Simulation summary

AgSn5 [Cmmm], (010) surface, 7.3 Å film by WC → computed band-gap energy 0.00 eV
tetragonal Hg5S2Te3 [I-4m2], (100) facet, 8.9-Å-thick slab by HSE06 (remark: doubtful: the cells may differ in a second way, such as a distortion that only some of them made, so their differences needn't come from the stated change) → computed band-gap energy 1.08 eV